DFT results

Calculations on Pca2₁ ZrO₂ with 12.5% Ga on cation sites, compensated by vacancies on 3.12% of O sites ((111) thin film under 0% biaxial strain, one quasirandom Zr₂₈Ga₄O₆₂ supercell) with r2SCAN+rVV10 (remark: the polar phase is strongly distorted) yield a volume per cation site of 33.71 Å³, a mean polar displacement of the anions from their fluorite sites of 0.177 Å and a mean in-plane stress (positive if tensile) of 0.2 GPa.

Calculations on the gas-phase dissociative ionization e⁻ + TePhCl → TePh + Cl⁺ + 2 e⁻ with r2SCAN-D4//ωB97X-D3(BJ) (remark: not checked against measurements) yield a thermochemical threshold energy at 0 K of 15.59 eV.